Calculated properties

compound	symmetry	method	bulk modulus [GPa]
Mn2Zn6Ge	C2/m	DFT-r2SCAN	87
hexagonal CoNiP	P-62m	DFT-r2SCAN	237
SrV6O11	Cc	r2SCAN+U	191
Cd(NO3)2·4H2O	Fdd2	r2SCAN+rVV10	28
Heusler Co2NbAl	-	DFT-r2SCAN	201
Sc8PdZn2	C2/m	DFT-r2SCAN	70
NaCuThS3	Cmcm	DFT-r2SCAN	39
Ti3O5(SeO3)	P1	DFT-r2SCAN	84
YTiRu2	P4/mmm	DFT-r2SCAN	162
Sc3Ni7P4	C2/m	DFT-r2SCAN	175
Y6CSe5	C2/m	DFT-r2SCAN	82
Cu2Au2Zn	C2/m	DFT-r2SCAN	148
La3YBi2	P-4m2	r2SCAN+rVV10	52
Y6ZnSe2S3	C2/m	DFT-r2SCAN	80
Sc4ZrSb5	Immm	r2SCAN+rVV10	78
TaMnRhGa	F-43m	DFT-r2SCAN	238
WMoO6	Amm2	DFT-r2SCAN	130
C10H12O3N2	P1	r2SCAN+rVV10	12
ZrCu2Zn	Fm-3m	DFT-r2SCAN	137
zinc silicate-III	Pnma	DFT-r2SCAN	87
ZrBe2	P6/mmm	DFT-r2SCAN	123
SrCaInN	Cmcm	DFT-r2SCAN	43
PbS2O3	Pbca	r2SCAN+rVV10	43
DyMoB4	Pbam	DFT-r2SCAN	224